Calculated properties

- GaAlAs2 (P3m1), (11-20) surface, 4.0 Å film: HSE06@PBE ionization potential (IP) 6.03 eV
- BaNa2S2 (P-3m1), (11-20) surface, 9.1 Å film: PBE electron affinity χ 1.94 eV
- Co$_{2}$InSb (C2/m), (100) facet, film thickness 12.1 Å: PBE work function φ 3.99 eV
- SnSeS (Imma): PBEsol mean atomic volume 24.8 A^3/atom
- t-zirconium oxide, (101) facet, film thickness 5.9 Å: HSE06@PBE calculated direct band gap 6.031 eV [expt.: ZrO2 (tetragonal, P42/nmc): smallest direct gap 5.87 eV (film, nanostructure, 5 nm layers in Al2O3 nanolaminate, Al2O3 absorption subtracted, optical transmission and reflection)]
- FeS (iron monosulfide) (P4/nmm), two-dimensional structure, 2-layer-thick film: LDA (remark: doubtful) cleavage energy 0.28 J/m²
- Ga2AlAs2Sb (Cm), (010) surface, 4.2 Å film: PBE surface energy 0.44 J/m²
- Zr$_{4}$AgCu (C2/m), (100) facet, film thickness 17.1 Å: LDA average DOS within approximately ±0.2 eV of the Fermi level 1.067 states/eV per atom